Compound; Space group; Method; Remark; ΔH_f [eV/atom]
Se5Sn3TaTe3; Pm; vdW-DF-cx; doubtful: it includes the strain energy of another functional's geometry; -0.20
GeNbSi7W3; Cm; optB88-vdW; doubtful: it includes the strain energy of another functional's geometry; -0.14